Compound, Space group, Case, Theory, Remark, Result
MoTiN₂, R3̄m, -, SevenNet-l3i5 (machine-learned potential), -, volume 10.0 Å³ per atom
AuCsTe, Pmma, -2.4% biaxial strain in the (001) plane, DFT-PBEsol, without LO-TO splitting, top optical phonon 202 cm⁻¹
beta-Ge₃N₄, P6₃/m, -0.75% uniaxial strain along [1-100], HSE06@PBE, -, calculated smallest direct gap 3.668 eV
ZrSiSe, P4/nmm, -, DFT-PBEsol, doubtful, longitudinal speed of sound in a polycrystal 6.171 km/s; transverse speed of sound in a polycrystal 3.692 km/s; elastic Debye temperature 464.3 K